Simulation summary

| compound | symmetry | case | measured | functional | remark | result |
|---|---|---|---|---|---|---|
| InSbTe2 | P4/mmm | - | - | MACE-MPA-0 (machine-learned potential) | without LO-TO splitting | highest phonon wavenumber at q = 0 (without LO–TO splitting) 94 1/cm |
| Ta2GaC MAX phase | P63/mmc | (0001) in-plane biaxial strain of -1.2% | - | HISS+SOC | - | N(E) within ~0.2 eV of EF 0.312 states/eV per atom; energy relative to the unstrained structure 4.632 meV per atom; mean in-plane stress σ∥ (positive = tensile) -4.589 GPa |
| ScInSSe | R3m | - | - | RPA@r²SCAN | doubtful: it includes the strain energy of another functional's geometry | E_f -1.45 eV/atom |
| yttrium vanadium oxide YVO4 | I41/amd | (001) in-plane biaxial strain of -3% | unstrained YVO4 (I41/amd): optical gap = 4.0 eV (absorption edge, approximate) | DFT-PBEsol | - | calculated Eg (direct) 2.901 eV |
| Sr2MnO3 | Immm | on the lattice of Sr2CuO3 | - | DFT-r2SCAN | without LO-TO splitting | highest phonon wavenumber at q = 0 (without LO–TO splitting) 521 1/cm |
| sodium lead hydride NaPbH | P21/m | - | - | DFT-PBEsol | - | E_f -0.05 eV/atom |
| CdHgS2 | I-42d | - | - | Stillinger-Weber (force field) | - | highest Gamma-point phonon wavenumber of the calculated cell 366.7 1/cm |
| tantalum sulfide TaS2 | R-3m | uniaxial strain ε = -2.4% along [1-100] | - | optPBE-vdW | - | lowest zone-center optical phonon frequency (negative if imaginary) 209.2 1/cm |